Computed values

## hydrogenated amorphous carbon (a-C:H, 36 at.% H, C96H54 cell), reaction C-C + HBr → C-Br + H-C of one molecule with one C-C bond, at one 1.58 Å bond picked for a low transition state, with the attacked C bonded to 4 C, and the leaving C to 1 H and 2 C at angles of 110° and 125° to the bond, before the molecule comes
r2SCAN+rVV10 results
remark: the glass is a bond-switching model
QTAIM charge of the attacked C center: -0.02 e
Bader charge on the leaving C atom: -0.10 e